DFT results

monoclinic CuVF₄ (P2₁/c, No. 14) was studied in r²SCAN+U, where its formation energy equals -2.48 eV/atom.
Within DFT (PBEsol), hexagonal CaLaNi₆Cu₄ (P6/mmm, No. 191) is found to have a formation energy of -0.18 eV/atom.
Within r2SCAN meta-GGA, monoclinic AlRhZrO₅ (Cc, No. 9) is found to have a formation energy of -2.61 eV/atom.
Within r²SCAN+rVV10, monoclinic V₂OS₃ (Cc, No. 9) is found to have a formation energy of -1.39 eV/atom.
Within r²SCAN+rVV10, trigonal ScGe₃As₅ (P3m1, No. 156) is found to have a formation energy of -0.31 eV/atom.
tetragonal TaRhZn (P4/mmm, No. 123) was studied in r2SCAN meta-GGA, where its formation energy equals -0.45 eV/atom.
Al2C (I41/amd) was studied in r2SCAN meta-GGA, where its formation energy equals 0.13 eV/atom.
monoclinic ZrTa₂O₇ (Cm, No. 8) was studied in r2SCAN meta-GGA, where its formation energy equals -3.25 eV/atom.
Within r2SCAN meta-GGA, orthorhombic PdInF₅ (Pnna, No. 52) is found to have a formation energy of -2.15 eV/atom.
Fe6CoGe (R-3m) was studied in r2SCAN meta-GGA, where its formation energy equals -0.08 eV/atom.
triclinic AgCu₂PO₄ (P-1, No. 2) was studied in r²SCAN+rVV10, where its formation energy equals -1.32 eV/atom.
Within r2SCAN meta-GGA, tetragonal Nb₄Fe₄Ge₃Si₄ (I4/mmm, No. 139) is found to have a formation energy of -0.40 eV/atom.
tetragonal PtSb₂S₄ (I4cm, No. 108) was studied in r²SCAN+rVV10, where its formation energy equals -0.29 eV/atom.
Y2Fe2GaGe3 (Amm2) was studied in r2SCAN meta-GGA, where its formation energy equals -0.55 eV/atom.
Within r2SCAN meta-GGA, monoclinic Nb₅CuB₃ (Pm, No. 6) is found to have a formation energy of -0.56 eV/atom.
Within r2SCAN meta-GGA, tetragonal HgZnTe₂ (P-4m2, No. 115) is found to have a formation energy of -0.37 eV/atom.